Simulation summary

formula & theory & shortest Mg-Mg distance [Å] & shortest Mg-O distance [Å] & shortest O-O distance [Å] \\
\hline
Σ3 (111)[1-10] symmetric tilt grain boundary in rock-salt MgO & DFT-r2SCAN & 2.55 & 2.10 & 2.97 \\